Calculated properties

Formula	Symmetry	System	Theory	Remark	Result
KTaO3	Pm-3m	+2% uniaxial strain along [111]	GGA-PBEsol	-	total energy per atom referenced to zero strain 3.986 meV/atom; uniaxial stress (tension positive) 5.058 GPa
MgBeGe$_{2}$P$_{4}$	I-4	-3.6% equibiaxial strain in (001), other strain components zero	vdW-DF3-opt2	-	total energy per atom referenced to zero strain 29.39 meV/atom; average in-plane stress (tensile positive) -7.141 GPa
TiNH	F-43m	+1.5% shear strain between [001] and [110]	PET-OMat-S (machine-learned potential)	-	total energy per atom referenced to zero strain 0.584 meV/atom; shear stress 1.522 GPa
cubic Cs$_{2}$AgBiCl$_{6}$	-	under biaxial strain of -2.4% in the (001) plane	MACE-MPA-0 (machine-learned potential)	-	total energy per atom referenced to zero strain 4.408 meV/atom; average in-plane stress (tensile positive) -1.003 GPa
Cu2STe	P-4m2	+2.4% biaxial strain in the (100) plane	MACE-MPA-0 (machine-learned potential)	-	total energy per atom referenced to zero strain 4.704 meV/atom; average in-plane stress (tensile positive) 1.387 GPa
LiScAlBiO$_{6}$	R3	+3% strain applied along the [1-100] axis	r2SCAN+SOC	-	total energy per atom referenced to zero strain 5.554 meV/atom; uniaxial stress (tension positive) 5.322 GPa
GaN	R3m	under biaxial strain of +0.8% in the (0001) plane	GGA-PBEsol	-	total energy per atom referenced to zero strain 1.941 meV/atom; average in-plane stress (tensile positive) 3.375 GPa
ilmenite-type ZnGeO$_{3}$	-	under biaxial strain of +3% in the (11-20) plane	r²SCAN	doubtful: a label or description may not fit the structure that was computed	total energy per atom referenced to zero strain 14.54 meV/atom